compound	system	functional	remark	IR intensity per cell summed over both in-plane directions [km/mol]
fully passivated Si(100)-2×1 with one NH2 on each dimer atom along one side of the row and one H on each along the other	band of the Si-N stretch of NH bonded to Mo and Si (mixed with the Mo-N stretch of NH bonded to Mo and Si; motion of the slab's own bonds; one mode per cell) at the reacting site after the step N-H* + MoO2Cl2 → N-MoO2Cl* + HCl, 1.2 nm² cell	DFT (PBEsol)	not checked against measurements; the product may have lower forms; rough, from few k-points	2.7